Calculated properties

r2SCAN-D4/SMD//B3LYP-D4 predicts that the aqueous cleavage of the Y-O bond of Y(OH)2(H2O)-OSi(OH)3 (a cluster model of a silicate of Y) by OH⁻ (3 further explicit waters, etchant at 1 mol/L, hydrolysis) (remark: this method missed its lab check; the metal has fewer neighbors than in many solids, so may react far more easily than its film; the metal may hold too few waters; ωB97M-V's barriers on metals are below measured ones; forms with a further bridge, which can be much lower, were left out) has an effective activation Gibbs energy at 25 °C (maximum rise above the lowest preceding minimum, reactants included) of 27.6 kJ/mol and a log10(k_Eyring/s⁻¹) per bond at 25 °C with 1 mol/L etchant of 8.0.

r2SCAN+rVV10 gives one CO molecule in densified form of amorphous SiO₂ (saddle-point configuration at one amorphous cell's Si8O8 ring bottleneck, nearest atom 1.67 Å from the center in the gas-free matrix, minimum penetrant–matrix distance C–O 2.42 Å) (remark: the glass is a bond-switching model) a highest harmonic vibrational wavenumber of the guest in the rigid glass of 2120 cm^-1, a 2nd highest harmonic vibrational wavenumber of the guest in the rigid glass of 340 cm^-1, a rigid-host harmonic frequency ω of guest mode 3 (in descending order of frequency) of 330 cm^-1, a rigid-host harmonic frequency ω of guest mode 4 (in descending order of frequency) of 230 cm^-1 and a rigid-host harmonic frequency ω of guest mode 5 (in descending order of frequency) of 200 cm^-1.

r2SCAN+rVV10 predicts that orthorhombic antipolar Hf₀.₅Zr₀.₅O₂ (space group No. 61, Pbca) containing nickel on 6.25% of its cation sites and charge-balancing oxygen vacancies on 3.12% of its O sites (fully relaxed, single Hf₁₅Zr₁₅Ni₂O₆₂ SQS) has a CN_eff(Ni) of 4.9, an average bond length l_av of Ni of 2.061 Å, a CN_eff(Hf) of 6.6, an average bond length l_av of Hf of 2.121 Å, a CN_eff(Zr) of 6.7 and an average bond length l_av of Zr of 2.145 Å.

ωB97M(2)//PBE0-D3(BJ) gives the gas-phase reaction Cr(CO)5(py) → Cr(CO)5 + pyridine (py: pyridine) (remark: this method missed its lab check) a bond dissociation enthalpy at 298 K of 157.3 kJ/mol.